orthorhombic Mg4YSc3Ir2 (Amm2) by r²SCAN+SOC -> electronic density of states near the Fermi level (within about 0.2 eV) 0.440 states/eV per atom
BaYZn (P4/mmm) by HSE -> electronic density of states near the Fermi level (within about 0.2 eV) 0.917 states/eV per atom
cubic GaY2Ag (Fm-3m) by DFT-LDA -> electronic density of states near the Fermi level (within about 0.2 eV) 0.903 states/eV per atom, mean carrier speed at the Fermi energy 2.284 10⁵ m/s
Ti2V2CN3 (Pm) by HISS -> electronic density of states near the Fermi level (within about 0.2 eV) 0.177 states/eV per atom
hexagonal LaAgAs (P6_3/mmc) by DFT-LDA -> electronic density of states near the Fermi level (within about 0.2 eV) 0.880 states/eV per atom
Nb4N2SnS (P-6m2), on the lattice of Nb4B2SnS by r²SCAN -> electronic density of states near the Fermi level (within about 0.2 eV) 0.754 states/eV per atom
orthorhombic Cu3Zn2Al (Cmmm) by HSE03 -> electronic density of states near the Fermi level (within about 0.2 eV) 0.163 states/eV per atom
PdIn (Pnma) by GGA-PBEsol -> electronic density of states near the Fermi level (within about 0.2 eV) 0.403 states/eV per atom
cubic V6SiAs (Pm-3) by BLYP -> electronic density of states near the Fermi level (within about 0.2 eV) 1.292 states/eV per atom
tetragonal Ti3In (P4/mmm) by r²SCAN -> electronic density of states near the Fermi level (within about 0.2 eV) 1.310 states/eV per atom, mean carrier speed at the Fermi energy 2.419 10⁵ m/s
cubic Nb3W5 (Im-3m) by r²SCAN+rVV10 -> electronic density of states near the Fermi level (within about 0.2 eV) 0.450 states/eV per atom
trigonal MgLaNi2Bi2 (P-3m1) by r²SCAN -> electronic density of states near the Fermi level (within about 0.2 eV) 0.576 states/eV per atom
CaLa2Ga3 (P4/mmm) by BLYP -> electronic density of states near the Fermi level (within about 0.2 eV) 0.841 states/eV per atom
tetragonal Zn2Cu (P4/nmm), cell parameters taken from Ag2Cu by HSE -> electronic density of states near the Fermi level (within about 0.2 eV) 0.240 states/eV per atom
trigonal Ga3NPAs (P3m1), at a pressure of 15 GPa by rev-vdW-DF2 -> electronic density of states near the Fermi level (within about 0.2 eV) 0.083 states/eV per atom
Y4AsP2Se (P2/m), +1.5% biaxial strain in the (001) plane by r²SCAN+SOC -> electronic density of states near the Fermi level (within about 0.2 eV) 0.213 states/eV per atom, strain-induced change in total energy 5.358 meV per atom, direction-averaged in-plane stress σ_ip (positive for tension) 2.376 GPa
orthorhombic Ti5Co (Cmmm) by r²SCAN -> electronic density of states near the Fermi level (within about 0.2 eV) 1.183 states/eV per atom
hexagonal RhSn (P6_3/mmc) by DFT-LDA -> electronic density of states near the Fermi level (within about 0.2 eV) 0.359 states/eV per atom
SrMg3Cd2 (P6/mmm) by HSE -> electronic density of states near the Fermi level (within about 0.2 eV) 0.418 states/eV per atom
W4ZnGeC2 (P-6m2) by rSCAN -> electronic density of states near the Fermi level (within about 0.2 eV) 0.407 states/eV per atom
cubic NbO (Pm-3m) by r²SCAN -> electronic density of states near the Fermi level (within about 0.2 eV) 0.340 states/eV per atom, free-carrier plasma energy averaged over all directions 5.350 eV, directionally averaged resistivity–mean free path product 11.32 10⁻¹⁶ Ω m²
tetragonal TiPd2Cu (I4/mmm), cell parameters taken from HfPd2Cu by GGA-PBEsol -> electronic density of states near the Fermi level (within about 0.2 eV) 0.510 states/eV per atom, mean carrier speed at the Fermi energy 3.882 10⁵ m/s, free-carrier plasma energy averaged over all directions 3.966 eV, ω_p (basal plane) 3.718 eV, directionally averaged resistivity–mean free path product 13.83 10⁻¹⁶ Ω m², ab-plane ρ × λ 16.10 10⁻¹⁶ Ω m²
monoclinic MoGeSi (C2/c) by GGA-PBEsol -> electronic density of states near the Fermi level (within about 0.2 eV) 0.297 states/eV per atom, shear modulus (VRH average) 101.4 GPa, isotropic Young's modulus in the Voigt–Reuss–Hill (VRH) scheme 258.9 GPa, free-carrier plasma energy averaged over all directions 2.490 eV, directionally averaged resistivity–mean free path product 31.26 10⁻¹⁶ Ω m², VRH Poisson's ratio 0.277
tetragonal Hf2VAu (P4/mmm) by GGA-PBEsol (remark: doubtful: the average over energy may be far from the value at the Fermi level itself, and can even change the other way) -> electronic density of states near the Fermi level (within about 0.2 eV) 1.080 states/eV per atom